CoRh4Al5 in P4/m by r²SCAN => resistivity ρ at 300 K 5.5 μΩ cm
AlGa3N3As in Cm by SevenNet-l3i5 (machine-learned potential) => formation energy per atom -0.33 eV per atom
CaCo2GeP in I4mm by r²SCAN => ρ 5.858 g/cm^3, avg. NN distance r_NN 2.386 Å, unit-cell edge length a 3.826 Å, unit-cell edge length c 10.13 Å, average nearest-neighbor distance at the 12-coordinate Ca site 3.034 Å
PdSbAs in Pmn21, +1.6% biaxial strain in the (001) plane, other dimensions held by SevenNet-0 (machine-learned potential) (remark: doubtful: it relaxed to a cell whose proportions differ from the given one's by over 8%) => lowest optical phonon frequency at Γ (imaginary shown as negative) 32.45 cm-1
InGa3Te3S in P3m1, +1% biaxial strain in the (0001) plane by r²SCAN+D3(BJ) => ΔE vs. the undeformed cell 1.735 meV atom⁻¹, direction-averaged in-plane stress σ_ip (positive for tension) 0.928 GPa
TiNbC in Cm by GGA-PBEsol => N(E) within ~0.4 eV of E_F 0.698 states/eV per atom
SnGe in I2_12_12_1 by optB88-vdW => N(E) within ~0.2 eV of E_F 0.078 states/eV per atom
Li7P in Fm-3m by r²SCAN => ρ 0.999 g/cm^3, avg. NN distance r_NN 2.859 Å, unit-cell edge length a 8.088 Å, average nearest-neighbor distance at the 12-coordinate Li site 2.859 Å
SnS2 in P2_1 by PET-MAD-S 1.6 (machine-learned potential) => atomic volume 29.8 A^3/atom
Au2AgSn in I-4m2 by MACE-MPA-0 (machine-learned potential) => formation energy per atom -0.07 eV per atom
Ba2InPO6 in Fm-3m, under biaxial strain of +2.25% in the (001) plane by PET-OMat-S (machine-learned potential) => atomic volume 13.2 A^3/atom
brownmillerite Sr2In2O5 in Ima2, +2% uniaxial strain along [001], other dimensions held by r²SCAN => avg. NN distance r_NN 2.174 Å, d_min(In–first shell) 2.032 Å, longest center-to-vertex distance in the In coordination polyhedron 2.264 Å
FeRhNi in I4mm by SevenNet-l3i5 (machine-learned potential) (remark: doubtful: it relaxed to a cell whose proportions differ from the given one's by over 8%) => lowest optical phonon frequency at Γ (imaginary shown as negative) 126.4 cm-1
K2HgSiSe4 in I-42m, +2.4% uniaxial strain parallel to [001] by r²SCAN => atomic volume 28.1 A^3/atom
Sr4SeTe3 in Cmmm, constrained to the Ba4SeTe3 lattice by GGA-PBEsol => theoretical smallest direct gap 1.922 eV
ZnPt2Ga in I4/mmm by HISS => N(E) within ~0.2 eV of E_F 0.162 states/eV per atom, mean Fermi speed 14.12 10⁵ m/s
SrIr2P2 in P3221 by PBEsol+U => theoretical band-gap energy 0.37 eV
GaIn3Sb3As in Pmm2 by optB88-vdW (remark: without LO-TO splitting) => maximum zone-center phonon frequency (no LO-TO splitting) 213 cm-1
Ir5RhSi4 in C2/m, under biaxial strain of +3.6% in the (001) plane by r²SCAN => lowest optical phonon frequency at Γ (imaginary shown as negative) 55.85 cm-1
Nb2GeC MAX phase by r²SCAN => formation energy per atom -0.63 eV per atom
Mo4WRu3 in I4/mmm, constrained to the Ta4WRu3 lattice by r²SCAN => avg. NN distance r_NN 2.641 Å, average nearest-neighbor distance at the 8-coordinate Mo site 2.751 Å
CsMgBeCl5 in P1 by GGA-PBEsol => formation energy per atom -1.79 eV per atom
Ti6AgTe2 in P-62m by HSE06 (remark: doubtful: the average over energy may be far from the value at the Fermi level itself, and can even change the other way) => N(E) within ~0.2 eV of E_F 0.354 states/eV per atom
H2AlBr5 in P1 by HSE06+D3(BJ) => formation energy per atom -0.90 eV per atom